Computed values

Calculations on the second intermediate in the aqueous oxidation of the Si-P bond of SiH2(OH)-PH2 (a cluster model of phosphorus-doped silicon) by peracetic acid (3 further explicit waters, etchant at 1 mol/L, multistep oxidation; at this point: adduct after the oxidant has split) with ωB97M-V/SMD//B3LYP-D4 yield a Si-P WBO (bond to leaving group) of 0.42, a central Si atomic charge (IAO) of 1.20 e and an IAO atomic charge on the departing P atom of 0.72 e.
With ωB97M-V/SMD//B3LYP-D4, we obtain for the second transition state in the aqueous cleavage of the Si-P bond of SiH2(OH)-PH2 (a cluster model of phosphorus-doped silicon) by HF (3 further explicit waters, etchant at 1 mol/L, associative path; at this point: Si-P breaks and H transfer) a Si-P WBO (bond to leaving group) of 0.60, a central Si atomic charge (IAO) of 1.22 e and an IAO atomic charge on the departing P atom of -0.15 e.
Calculations on the second transition state in the aqueous cleavage of the Si-P bond of SiH2(OH)-PH2 (a cluster model of phosphorus-doped silicon) by OH⁻ (3 further explicit waters, etchant at 1 mol/L, associative path; at this point: Si-P breaks) with ωB97M-V/SMD//B3LYP-D4 yield a Si-P WBO (bond to leaving group) of 0.32, a central Si atomic charge (IAO) of 1.27 e and an IAO atomic charge on the departing P atom of -0.65 e.
Calculations on the first intermediate in the aqueous cleavage of the Si-P bond of SiH2(OH)-PH2 (a cluster model of phosphorus-doped silicon) by OH⁻ (3 further explicit waters, etchant at 1 mol/L, associative path; at this point: adduct) with ωB97M-V/SMD//B3LYP-D4 yield a Si-P WBO (bond to leaving group) of 0.68, a central Si atomic charge (IAO) of 1.13 e and an IAO atomic charge on the departing P atom of -0.39 e.
Calculations on the first transition state in the aqueous cleavage of the Si-P bond of SiH2(OH)-PH2 (a cluster model of phosphorus-doped silicon) by HF (3 further explicit waters, etchant at 1 mol/L, associative path; at this point: Si-F forms and 2 H transfers) with ωB97M-V/SMD//B3LYP-D4 yield a Si-P WBO (bond to leaving group) of 0.91, a central Si atomic charge (IAO) of 1.03 e, an IAO atomic charge on the departing P atom of -0.23 e and a WBI(Si–F, forming) of 0.33.
With ωB97M-V/SMD//B3LYP-D4, we obtain for the first intermediate in the aqueous oxidation of the Si-P bond of SiH2(OH)-PH2 (a cluster model of phosphorus-doped silicon) by H2O2 (3 further explicit waters, etchant at 1 mol/L, multistep oxidation; at this point: adduct) a Si-P WBO (bond to leaving group) of 0.86, a central Si atomic charge (IAO) of 1.03 e and an IAO atomic charge on the departing P atom of -0.22 e.